HSE06 run on Ba4GeBi (space group C2/c) finished: calculated band gap = 0.00 eV